Computed values

r2SCAN (VASP, relaxed, k points: 4) gives interstitial P in the amorphous film of an a-Ti$_{0.50}$(Si,Ge)0.50/Si$_{0.5}$Ge$_{0.5}$ contact (site 1, 1 Ti, 2 Ge and 4 Si neighbors, sample 14) a segregation energy from the bulk of 0.96 eV, a shift of the electron barrier of -0.015 eV and a volume added by the dopant of 11.8 Å³.
r2SCAN (our DFT code, on VASP's structure, k points: 4) predicts that substitutional B on Si site 2 (1 Ti and 4 Si neighbors) in layer 1 of the a-Ti$_{0.33}$Si$_{0.67}$/Si interface (sample 3) has a segregation energy from the bulk of -0.55 eV and a shift of the electron barrier of 0.01 eV.
r2SCAN (VASP, relaxed, k points: 4, spin orbit: False) gives Sb for Si in plane 2 (site 4, with 3 Ti and 2 Si as neighbours) at a contact of amorphous Ti0.50Si0.50 on Si, sample 11 a segregation energy from the bulk of -1.50 eV, a shift of the electron barrier of -0.126 eV and a volume added by the dopant of 6.63 Å³.
r2SCAN (VASP, unrelaxed, cells: 4) predicts that P_Si at the a-Ti$_{0.33}$Si$_{0.67}$/Si contact (plane 5, site 1, 4 Si neighbours, sample 1) has a segregation energy from the bulk of -0.56 eV and a shift of the electron barrier of -1.163 eV.
r2SCAN (VASP, unrelaxed, k points: 4) predicts that interstitial B in the amorphous film of an a-Ti$_{0.50}$(Si,Ge)0.50/Si$_{0.5}$Ge$_{0.5}$ contact (site 2, 3 Ti, 2 Ge and 4 Si neighbors, sample 16) has a segregation energy from the bulk of -0.39 eV and a shift of the electron barrier of -0.233 eV.
r2SCAN (VASP, relaxed) gives As_Si at the a-Ti$_{0.50}$Si$_{0.50}$/Si contact (plane 5, site 1, 4 Si neighbours, sample 11) a segregation energy from the bulk of -0.23 eV, a shift of the electron barrier of -0.565 eV and a volume added by the dopant of 2.31 Å³.
r2SCAN (VASP, relaxed, k points: 4) gives S_Si at the a-Ti$_{0.50}$Si$_{0.50}$/Si contact (plane 2, site 1, 4 Si neighbours, sample 14) a segregation energy from the bulk of -2.08 eV, a shift of the electron barrier of -0.09 eV and a volume added by the dopant of -7.38 Å³.
HSE06 + SOC gives the As-doped a-Ti$_{0.50}$(Si,Ge)0.50/Si$_{0.5}$Ge$_{0.5}$ contact (sample 22, dopant on Ge site 3 in plane 5, with 2 Ge and 2 Si neighbors) a segregation energy from the bulk of -0.44 eV and a shift of the electron barrier of -0.860 eV.
HSE06 + SOC predicts that Al_Si at the a-Ti$_{0.33}$Si$_{0.67}$/Si contact (plane 2, site 2, 4 Si neighbours, sample 4) has a segregation energy from the bulk of -0.69 eV and a shift of the electron barrier of 0.425 eV.
r2SCAN (our DFT code, on VASP's structure) predicts that B_Ge at the a-Ti$_{0.50}$Ge$_{0.50}$/Ge contact (plane 2, site 2, 4 Ge neighbours, sample 1) has a segregation energy from the bulk of 0.21 eV and a shift of the electron barrier of 0.212 eV.
r2SCAN (VASP, relaxed, k points: 3) predicts that Ga for Ge in the film (site 15, with 6 Ti, 1 Ge and 1 Si as neighbours) at a contact of amorphous Ti0.50(Si,Ge)0.50 on Si0.5Ge0.5, wide sample 3 has a segregation energy from the bulk of -0.17 eV, a shift of the electron barrier of 0.002 eV and a volume added by the dopant of -1.10 Å³.
r2SCAN (VASP, relaxed, force limit: 0.01) predicts that substitutional Ga on Si site 2 (1 Ti and 4 Si neighbors) in layer 2 of the a-Ti$_{0.50}$Si$_{0.50}$/Si interface (sample 7) has a segregation energy from the bulk of -0.79 eV, a shift of the electron barrier of 0.113 eV and a volume added by the dopant of -1.15 Å³.